Calculated properties

r2SCAN+rVV10 run on LaBiSnS₅ in Pmc2₁, orthorhombic finished: total magnetic moment per atom = 0.00 μB/atom
revTPSS run on orthorhombic IrSi finished: total magnetic moment per atom = 0.00 μB/atom
vdW-DF3-opt2 run on Ge₂Sb₂Te₂Se₃ in P3m1, trigonal finished: total magnetic moment per atom = 0.00 μB/atom
r2SCAN run on Li5Nb2O8 in P1 (remark: the magnetic order is undecided) finished: total magnetic moment per atom = 0.07 μB/atom
r2SCAN+rVV10 run on ScWAs₃ in Pbcm, orthorhombic finished: total magnetic moment per atom = 0.00 μB/atom
r2SCAN run on NbCrCo₂ in P4/mmm, tetragonal finished: total magnetic moment per atom = 1.25 μB/atom
r2SCAN run on BaZnO in P4/mmm, tetragonal finished: total magnetic moment per atom = 0.00 μB/atom
r2SCAN+U+rVV10 run on CrWF₇ in P4₂/mmc, tetragonal finished: total magnetic moment per atom = 0.00 μB/atom
r2SCAN run on Ni2Cu in P-3m1 finished: total magnetic moment per atom = 0.42 μB/atom
r2SCAN run on Nb2Rh2B3 in P-3 finished: total magnetic moment per atom = 0.00 μB/atom
r2SCAN run on Li₆BeI₈ in Fm-3m, cubic finished: total magnetic moment per atom = 0.00 μB/atom
r2SCAN run on SrRhAl in Cmcm, orthorhombic finished: total magnetic moment per atom = 0.00 μB/atom
r2SCAN run on Al₂V₃S₆ in P-31c, trigonal finished: total magnetic moment per atom = 0.00 μB/atom
r2SCAN run on SrMnO2 in Pna21 finished: total magnetic moment per atom = 0.00 μB/atom
r2SCAN run on V₂FeIr in P-4m2, tetragonal finished: total magnetic moment per atom = 0.00 μB/atom
r2SCAN run on Mn3CuGa2 in P-3m1 (remark: the magnetic order is undecided) finished: total magnetic moment per atom = 0.58 μB/atom
r2SCAN+rVV10 run on SmBe₂ScS₅ in Cm, monoclinic (remark: 4f moments left out; the magnetic order is undecided) finished: total magnetic moment per atom = 0.01 μB/atom
r2SCAN run on K₄RuO₄ in I4/m, tetragonal finished: total magnetic moment per atom = 0.44 μB/atom
r2SCAN run on LaMnCoSn₂ in P4/nmm, tetragonal finished: total magnetic moment per atom = 0.00 μB/atom
r2SCAN run on ZnMo₆N₆ in Fm-3m, cubic finished: total magnetic moment per atom = 0.00 μB/atom
r2SCAN run on ScHfMnBe in F-43m finished: total magnetic moment per atom = 0.59 μB/atom
r2SCAN run on V₄Mn₄C in P4/mmm, tetragonal finished: total magnetic moment per atom = 0.34 μB/atom
r2SCAN+rVV10 run on Rb10MnGa3Al6O20(OH)4 in P1 finished: total magnetic moment per atom = 0.00 μB/atom
r2SCAN run on CaCu4O3 in P-1 finished: total magnetic moment per atom = 0.00 μB/atom
r2SCAN+U run on MnSbO(BO₃) in Pnma, orthorhombic finished: total magnetic moment per atom = 0.00 μB/atom
r2SCAN+U run on Mo₄O₁₁ in Pc, monoclinic (remark: the magnetic order is undecided) finished: total magnetic moment per atom = 0.13 μB/atom
r2SCAN+rVV10 run on GaNbWS₅ in P6₃mc, hexagonal finished: total magnetic moment per atom = 0.00 μB/atom
r2SCAN+rVV10 run on Ga2SbAs3 in P-3m1 finished: total magnetic moment per atom = 0.00 μB/atom
r2SCAN+U run on Sr₂CoPdO₄ in P2/m, monoclinic finished: total magnetic moment per atom = 0.00 μB/atom
r2SCAN run on WIr₃Si₄ in P-6m2, hexagonal finished: total magnetic moment per atom = 0.00 μB/atom
r2SCAN run on YNi₂C₂ in Pm, monoclinic finished: total magnetic moment per atom = 0.00 μB/atom
r2SCAN+rVV10 run on Sc2Sn2O5 in P-1 finished: total magnetic moment per atom = 0.00 μB/atom